Simulation summary

Formula  System  Method  Remark  IR intensity per cell from the dynamic dipole normal to the surface [km/mol]
Si(001)-2×1 with all other surface sites capped by H  band of the scissor of SiH2 bonded to Cl and Sn (one mode per cell) at the reacting site after the step SiH2Cl2(g) → SiH2Cl* + Cl* (at the two atoms of one dimer (bare Si and bare Sn)), cell area 2.4 nm²  DFT-PBEsol  not checked against measurements; the product may have lower forms  13
SiO2 (amorphous, surface OH: 4.1 nm⁻²)  band of the antisymmetric deformation of CH3 bonded to C (2 modes per cell) at the reacting site after the step O-H* + Si(nPr)Cl3 → O-Si(nPr)Cl2* + HCl, cell area 1.5 nm²  r2SCAN+rVV10  not checked against measurements; one small patch, and a learned potential made the glass; the product may have lower forms  6.3
hydroxylated monoclinic HfO2(-111), with 2.3 terminal OH and 2.3 bridging OH per nm²  band of the rock of CH3 bonded to C (mixed with the C-C stretch of CH3 bonded to C; the lower in wavenumber of 2 such; one mode per cell) at the reacting site after the step OH* + EtSH → SEt* + H2O, 1.3 nm² cell  DFT-PBEsol  not checked against measurements; the product may have lower forms  0.5
bare (111)-oriented Cu  band of the scissor of CH2 bonded to C and S (one mode per cell) at the reacting site after the step EtSH → SEt* + H* (EtSH dissociates at a bond to H), cell area 0.9 nm²  DFT-PBEsol  not checked against measurements; the product may have lower forms  0.2